DFT results

* Re(10-10)/1L-PtS2 contact: r²SCAN+rVV10 (remark: the sheet didn't stay whole) unrelaxed work of adhesion 4.28 J/m², vertical separation dz at the interface 1.70 Å, work function Φ of the contact 4.82 eV, ΔE_vac on adding the sheet 0.690 eV
* monolayer ZrSe2 on WSi2(110): r²SCAN+rVV10 unrelaxed work of adhesion 0.942 J/m², vertical separation dz at the interface 2.67 Å, work function Φ of the contact 4.29 eV, ΔE_vac on adding the sheet 0.757 eV
* Bi(0001)/1L-SnS contact: r²SCAN+rVV10 unrelaxed work of adhesion 0.382 J/m², vertical separation dz at the interface 3.03 Å, work function Φ of the contact 4.04 eV, ΔE_vac on adding the sheet 0.00121 eV
* monolayer Bi2Se3 on Mo(100): r²SCAN+rVV10 (remark: the sheet didn't stay whole) unrelaxed work of adhesion 5.02 J/m², vertical separation dz at the interface 1.66 Å, work function Φ of the contact 3.91 eV, ΔE_vac on adding the sheet 1.15 eV
* monolayer MoSe2 on Mo(100): r²SCAN+rVV10 (remark: the sheet didn't stay whole) unrelaxed work of adhesion 2.24 J/m², vertical separation dz at the interface 2.25 Å, work function Φ of the contact 3.92 eV, ΔE_vac on adding the sheet 0.603 eV
* Td-WTe2/1L-HfS2 contact: r²SCAN+rVV10 unrelaxed work of adhesion 0.253 J/m², vertical separation dz at the interface 3.34 Å, work function Φ of the contact 4.66 eV, ΔE_vac on adding the sheet 0.480 eV
* Ni(111)/1L-SnSe contact: r²SCAN+rVV10 (remark: the sheet didn't stay whole) unrelaxed work of adhesion 1.66 J/m², vertical separation dz at the interface 2.22 Å, work function Φ of the contact 4.98 eV, ΔE_vac on adding the sheet -0.850 eV
* Bi(0001)/1L-GeSe contact: r²SCAN+rVV10 unrelaxed work of adhesion 0.385 J/m², vertical separation dz at the interface 3.17 Å, work function Φ of the contact 4.11 eV, ΔE_vac on adding the sheet 0.240 eV
* VTe2/1L-GaS contact: r²SCAN+rVV10 unrelaxed work of adhesion 0.276 J/m², vertical separation dz at the interface 3.42 Å, work function Φ of the contact 4.82 eV, ΔE_vac on adding the sheet -0.0687 eV
* Zn(0001)/1L-SnS2 contact: r²SCAN+rVV10 unrelaxed work of adhesion 0.481 J/m², vertical separation dz at the interface 2.91 Å, work function Φ of the contact 4.45 eV, ΔE_vac on adding the sheet 0.631 eV
* monolayer Bi2Te3 on Ag(111): r²SCAN+rVV10 unrelaxed work of adhesion 0.798 J/m², vertical separation dz at the interface 2.63 Å, work function Φ of the contact 4.54 eV, ΔE_vac on adding the sheet -0.276 eV
* Cr(110)/1L-GaS contact: r²SCAN+rVV10 unrelaxed work of adhesion 1.53 J/m², vertical separation dz at the interface 2.12 Å, work function Φ of the contact 5.07 eV, ΔE_vac on adding the sheet -0.649 eV
* Re(0001)/1L-WS2 contact: r²SCAN+rVV10 unrelaxed work of adhesion 1.46 J/m², vertical separation dz at the interface 2.39 Å, work function Φ of the contact 5.07 eV, ΔE_vac on adding the sheet -0.658 eV
* monolayer GaS on Mg(0001): r²SCAN+rVV10 unrelaxed work of adhesion 0.204 J/m², vertical separation dz at the interface 3.64 Å, work function Φ of the contact 3.91 eV, ΔE_vac on adding the sheet 0.0689 eV
* 1T-TaS2/1L-MoTe2 contact: r²SCAN+rVV10 unrelaxed work of adhesion 0.319 J/m², vertical separation dz at the interface 3.47 Å, work function Φ of the contact 5.19 eV, ΔE_vac on adding the sheet -0.322 eV
* NiSi2(111)/1L-PbI2 contact: r²SCAN+rVV10 unrelaxed work of adhesion 0.238 J/m², vertical separation dz at the interface 3.41 Å, work function Φ of the contact 4.62 eV, ΔE_vac on adding the sheet -0.244 eV